DFT results

Compound & Space group & Case & measured & Functional & Result \\
\hline
TiScSbO$_6$ & P4$_2$nm & - & - & hybrid DFT (HSE06) & calculated energy band gap 3.7 eV \\
Hf3TiNi4Ge4 & Pm & - & - & r²SCAN, with independent particles & extinction coefficient k of the film at 365 nm 2.26; film refractive index at 365 nm 2.64 \\
SnCdCu$_2$Se$_3$S & Cm & - & - & hybrid DFT (HSE06) & calculated energy band gap 0.7 eV \\
Au$_4$ReTa$_4$Mg$_3$ & P4/mmm & - & - & DFT (r2SCAN) & crystallographic density D$_x$ 14.03 g cm⁻³; energy above the lowest-energy combination of other phases 71 meV atom⁻¹; cohesion energy 5.22 eV atom⁻¹; electronic DOS g(E$_F$) 0.47 per eV per atom \\
SnPbS$_2$ & P2$_1$/m & - & SnPbS2 (Pnma): optical gap 1.05 eV & hybrid DFT (HSE06) & calculated energy band gap 1.2 eV \\
Ca2Ge3O8 & R-3m & - & - & DFT (r2SCAN) & B$_0$ 149 GPa \\
Hg5SeS4 & P3m1 & - & - & r²SCAN+rVV10 & modulus of rigidity (G) 13 GPa; Young modulus 36 GPa \\
AlZr$_3$C$_3$ & P6$_3$/mmc & - & - & DFT (r2SCAN) & 300 K resistivity of 8-nm-wide square nanowires calculated with the r²SCAN functional 34.4 μΩ·cm \\
Zr$_5$Li$_2$N$_7$ & C2/m & - & - & DFT (r2SCAN) & crystallographic density D$_x$ 5.80 g cm⁻³; energy above the lowest-energy combination of other phases 18 meV atom⁻¹; cohesion energy 6.38 eV atom⁻¹; electronic DOS g(E$_F$) 0.16 per eV per atom \\
Cu$_2$TlSbSe$_4$ & P3$_1$21 & - & - & hybrid DFT (HSE06) & calculated minimum direct energy gap 0.91 eV \\
C14 MgCo2 & P63/mmc & j: 1.25, double counting: fixed, bands: r2scan, kelvin: 600 & - & r²SCAN+DMFT at 600 K with J = 1.25 eV and a fixed double counting & relative resistivity variation (assumed scattering rate 1/τ → 0.1/τ) 43 %; DMFT-calculated S²/ρ in the PM phase at 600 K 0.1 μW/(cm K²); paramagnetic-state electron thermal conductivity at 600 K from dynamical mean-field theory 20.0 W m⁻¹ K⁻¹ \\
NiAs-type NiTe & - & - & - & r²SCAN+rVV10 & width of the spectral range with hyperbolic behavior 0.00 eV; chroma 21; CIELAB lightness 83; a* (redness/greenness) 4; CIE b* 21; minimum plasma frequency over polarization directions 5.31 eV \\
Zr$_3$Al$_4$O$_{12}$ & P4/nbm & temperature: 300 & - & Boltzmann equation in the hybrid HSE06 & direction-averaged lattice thermal conductivity κ$_{lat}$ at 300 K from the HSE06 phonon BTE 7.13 W m⁻¹ K⁻¹; lowest directional lattice thermal conductivity at 300 K from the Boltzmann transport equation with HSE06 7.04 W m⁻¹ K⁻¹; κ$_L$,max/κ$_L$,min at 300 K (HSE06, BTE) 1.02; average phonon linewidth as a percentage of frequency at 300 K from a BTE calculation at the HSE06 level 1.82 %; κ$_C$/(κ$_P$ + κ$_C$) at 300 K (phonon BTE, HSE06) 12.57 % \\
Ti$_2$ZrCa$_3$Si$_3$O$_{15}$ & C2/c & - & - & PBE0 & ε$_∞$ 3.56; min. optical phonon freq. (Γ point) 54 cm^-1; maximum zone-center phonon frequency with LO-TO splitting 1022 cm^-1 \\
ZnRh2O4 & Fd-3m & - & - & DFT (r2SCAN) & orientationally averaged coefficient of linear thermal expansion α$_L$ at 300 K from fully quasiharmonic r²SCAN calculations 5.3 ppm/K; proportion of the positive part of the thermal expansion coefficient α at 300 K cancelled by phonons with Grüneisen parameter γ < 0, from the r2SCAN functional 3 %; phonon thermal conductivity divided by linear expansion coefficient at 300 K from r2SCAN 10.22 MW/m \\
TiV2O7 & R-3 & - & - & r²SCAN+U & magnetization M 0.0 μB/atom \\